DFT results

An O atom (bonded to 2 In, 1 Ga and 1 Zn; 3.39 Å from the defect) at interstitial H (charge +1; as a hydroxyl; nearest metals In at 2.5 Å, In at 2.7 Å, In at 2.7 Å, Ga at 2.7 Å and Ga at 2.8 Å) in non-crystalline InGaZnO4 was studied in HSE06 on r²SCAN geometries (remark: such values missed their lab check; a learned potential made the glass), where its C_Q (e²qQ/h) of ¹⁷O equals 1.69 MHz.